[DFT (r2SCAN)] trigonal PtOsRe₈ in P-3m1: 1/α at 30.4 nm (TDDFT) = 29.1 nm, R(30.4 nm) from TDDFT = 0.48 %, R(58.4 nm) from TDDFT = 45.0 %
[DFT (r2SCAN)] monoclinic OsRuRe₈ in C2: 1/α at 30.4 nm (TDDFT) = 33.4 nm, 1/α at 58.4 nm (TDDFT) = 3.9 nm, R(30.4 nm) from TDDFT = 0.37 %, R(58.4 nm) from TDDFT = 47.5 %
[DFT (r2SCAN)] cubic InIr₃B in Pm-3m: 1/α at 30.4 nm (TDDFT) = 10.7 nm, 1/α at 58.4 nm (TDDFT) = 6.4 nm, R(30.4 nm) from TDDFT = 2.14 %, R(58.4 nm) from TDDFT = 19.0 %
[DFT (r2SCAN)] cubic BeRu₂Si in Fm-3m: 1/α at 30.4 nm (TDDFT) = 21.6 nm, 1/α at 58.4 nm (TDDFT) = 7.2 nm, R(30.4 nm) from TDDFT = 1.03 %, R(58.4 nm) from TDDFT = 28.9 %
[DFT (r2SCAN)] trigonal Be₂Si₈C₉ in P3m1: 1/α at 30.4 nm (TDDFT) = 52.7 nm, 1/α at 58.4 nm (TDDFT) = 10.0 nm, R(30.4 nm) from TDDFT = 0.79 %, R(58.4 nm) from TDDFT = 41.8 %
[DFT (r2SCAN)] beta-PbO2 in P42/mnm: 1/α at 30.4 nm (TDDFT) = 11.6 nm, 1/α at 58.4 nm (TDDFT) = 14.2 nm, R(30.4 nm) from TDDFT = 1.12 %, R(58.4 nm) from TDDFT = 3.6 %